Task: estimate the r2SCAN+SOC result for Ba2PbF6 (Immm).
Answer: hole mass (harmonic mean over directions) 3.149 m_e

Q: What does r2SCAN give for Ag3KS4Zr (P-43m, cubic)?
A: The hole mass (harmonic mean over directions) is 0.812 m_e, the shear modulus (Hill average) is 6.28 GPa, the Young's modulus (Hill average) is 17.75 GPa, the elastic constant C11 is 57.47 GPa, the elastic constant C12 is 23.13 GPa and the elastic constant C44 is 2.70 GPa.

Q: What does PBEsol give for γ-N4Si3 (remark: doubtful)?
A: The hole mass (harmonic mean over directions) is 0.764 m_e.

Q: What does r2SCAN give for AuLaS2 (C2/m, monoclinic) (remark: doubtful)?
A: The hole mass (harmonic mean over directions) is 1.033 m_e.

Task: estimate the PBEsol result for F5KRb4 (I4/m, tetragonal) (remark: doubtful).
Answer: hole mass (harmonic mean over directions) 2.659 m_e

Q: What does PBEsol give for AsF5K2O (I4mm, tetragonal) (remark: doubtful)?
A: The hole mass (harmonic mean over directions) is 3.661 m_e.

Task: estimate the rVV10 result for a freestanding sheet of Br2CdI2Pb (C2/m, monoclinic) (4-layer slab).
Answer: hole mass (harmonic mean over directions) 0.660 m_e

Q: What does r2SCAN+D3(BJ) give for a freestanding sheet of ClRhTe (C2/m, monoclinic) (3-layer slab)?
A: The hole mass (harmonic mean over directions) is 3.025 m_e.

Task: estimate the MGGAC result for CsGaBiH (P3m1).
Answer: hole mass (harmonic mean over directions) 0.105 m_e

Q: What does PBEsol give for a freestanding sheet of ClHSZr (R3m, rhombohedral) (1 monolayer)?
A: The hole mass (harmonic mean over directions) is 0.587 m_e.

Q: What does r2SCAN give for Ba2Pb4HfO8 (I4/mmm)?
A: The hole mass (harmonic mean over directions) is 0.372 m_e.

Task: estimate the r2SCAN+rVV10 result for CaGeMg (P4/nmm, tetragonal) (remark: doubtful).
Answer: hole mass (harmonic mean over directions) 0.214 m_e

Q: What does BLYP give for BiIr4Sb3Se4 (R3, rhombohedral)?
A: The hole mass (harmonic mean over directions) is 0.408 m_e.

Q: What does r2SCAN give for RbCdInI6 (P312)?
A: The hole mass (harmonic mean over directions) is 1.228 m_e, the shear modulus (Hill average) is 4.57 GPa, the Young's modulus (Hill average) is 12.08 GPa, the elastic constant C11 is 25.12 GPa, the elastic constant C12 is 12.13 GPa and the elastic constant C13 is 8.11 GPa.

Task: estimate the PBEsol result for AgI2In4LiSe6 (P1, triclinic) (remark: doubtful).
Answer: hole mass (harmonic mean over directions) 0.445 m_e

Task: estimate the r2SCAN result for Pb3SnTe3S (Cm) (remark: doubtful).
Answer: hole mass (harmonic mean over directions) 0.182 m_e

Q: What does HSE06 give for BrCl3Cs2I2Sn (Fmm2, orthorhombic) (remark: doubtful)?
A: The hole mass (harmonic mean over directions) is 1.098 m_e.

Task: estimate the optB88-vdW result for a freestanding sheet of HfS2Se2Zr (C2/m, monoclinic) (5-layer slab).
Answer: hole mass (harmonic mean over directions) 0.219 m_e

Task: estimate the LDA result for a freestanding sheet of Cu2MoSe4 (I-42m, tetragonal) (3-layer slab).
Answer: hole mass (harmonic mean over directions) 0.722 m_e

Q: What does PBEsol give for BGa2P3 (Cm, monoclinic)?
A: The hole mass (harmonic mean over directions) is 0.258 m_e, the shear modulus (Hill average) is 70.17 GPa, the Young's modulus (Hill average) is 171.5 GPa, the Poisson's ratio (Hill average) is 0.222 and the Vickers hardness (empirical estimate) is 10.60 GPa.

Task: estimate the r2SCAN+D3(BJ)-ATM result for Cu2I4Zn (I-42m, tetragonal).
Answer: hole mass (harmonic mean over directions) 0.666 m_e

Task: estimate the r2SCAN result for K2MgSnTe4 (I-42m, tetragonal).
Answer: hole mass (harmonic mean over directions) 0.650 m_e

Q: What does HSE06 give for As3Cs2K2Mg4Sb (I4mm, tetragonal)?
A: The hole mass (harmonic mean over directions) is 0.578 m_e, the shear modulus (Hill average) is 13.72 GPa, the Young's modulus (Hill average) is 33.45 GPa, the energy of mixing from CsKMg2Sb2 and CsKMg2As2 in the P4mm structure is 12.24 meV/atom, the Poisson's ratio (Hill average) is 0.219 and the longitudinal speed of sound in a polycrystal is 3.299 km/s.

Task: estimate the r2SCAN result for Ba3In2P4 (C2/m, monoclinic).
Answer: hole mass (harmonic mean over directions) 0.486 m_e

Task: estimate the r2SCAN result for Bi4S2Sb2Se4Te3 (P-1, triclinic) (remark: doubtful).
Answer: hole mass (harmonic mean over directions) 1.078 m_e

Task: estimate the HLE16 result for GeO6Pd2 (C2/m, monoclinic).
Answer: hole mass (harmonic mean over directions) 2.957 m_e

Task: estimate the r2SCAN+D3(BJ) result for a freestanding sheet of CrITe2 (C2/m, monoclinic) (2-layer slab) (remark: doubtful).
Answer: hole mass (harmonic mean over directions) 1.457 m_e

Task: estimate the PBEsol result for Cd3PbSSe2Te (Fmm2, orthorhombic).
Answer: hole mass (harmonic mean over directions) 1.787 m_e

Q: What does PBEsol give for Cl2F2HNa5 (C2/m, monoclinic) (remark: doubtful)?
A: The hole mass (harmonic mean over directions) is 4.020 m_e.

Q: What does r2SCAN give for BaLi2SSeSiTe2 (Cm, monoclinic)?
A: The hole mass (harmonic mean over directions) is 0.763 m_e, the shear modulus (Hill average) is 15.75 GPa, the Young's modulus (Hill average) is 40.31 GPa, the highest zone-centre vibration of the computed cell is 498.2 cm⁻¹, the energy of mixing from Li2BaSiSSe3 and Li2BaSiSTe3 in the Cm structure is 6.751 meV/atom and the Poisson's ratio (Hill average) is 0.280.

Q: What does r2SCAN+rVV10 give for SnGeSeS (Pc)?
A: The hole mass (harmonic mean over directions) is 0.833 m_e and the energy of mixing from SnGeS2 and SnGeSe2 in the P21/c structure is 5.728 meV/atom.

Q: What does r2SCAN+D3(BJ) give for a sheet of Bi3InSb2Te9 (Cm) (2 layers)?
A: The hole mass (harmonic mean over directions) is 1.113 m_e.